DFT results

[HSE06 on r²SCAN geometries] a-InGaZnO4 cooled at a rate of 270 × 10¹² K/s, O atom (neighbours Zn at 1.87 Å (which has 4 O), Zn at 1.94 Å (5 O), Zn at 2.01 Å (5 O), Ga at 2.06 Å (4 O); 3.72 Å from the defect) at interstitial H (charge -1; as H on metal; nearest metals Ga at 1.7 Å, In at 2.3 Å, Ga at 2.5 Å, Ga at 2.6 Å and Zn at 3.1 Å) (remark: such values missed their lab check; a learned potential made the glass; usually not the lowest form at this charge): ¹⁷O quadrupolar coupling constant C_Q = -1.92 MHz, quadrupole asymmetry parameter η = 0.35
[LAK on r²SCAN geometries] amorphous In-Zn-O with In:Zn = 2:1, O atom (neighbours In at 2.17 Å (which has 6 O), In at 2.20 Å (3 O), In at 2.23 Å (6 O), In at 2.34 Å (6 O); 3.5 Å from the defect) at an O vacancy (charge 0; the missing O was bonded to 3 In; nearest metals In at 1.7 Å, In at 1.8 Å, In at 2.8 Å, In at 3.3 Å and In at 3.7 Å) (remark: such values missed their lab check; a learned potential made the glass): ¹⁷O quadrupolar coupling constant C_Q = -2.47 MHz, quadrupole asymmetry parameter η = 0.82